Simulation summary

Within DFT-r2SCAN, an O atom (of a hydroxyl; neighbours Zn at 2.04 Å (which has 5 O), Ga at 2.17 Å (6 O), In at 2.32 Å (6 O); H at 0.986 Å; 0.99 Å from the defect) at interstitial H (charge +1; as a hydroxyl; nearest metals Zn at 2.2 Å, In at 2.6 Å, Ga at 2.7 Å, In at 2.8 Å and Ga at 2.9 Å) in InGaZnO4 (amorphous) (remark: not checked against measurements; a learned potential made the glass; without the cell's charged background, about 0.2 eV higher per unit of positive charge; with the core hole its sign may differ) is found to have an initial-state oxygen 1s core-electron binding energy minus its mean value in the film without defects of 0.76 eV and an initial-state O 1s core-level shift (CLS) from the same atom's binding energy in the pristine structure of 1.02 eV.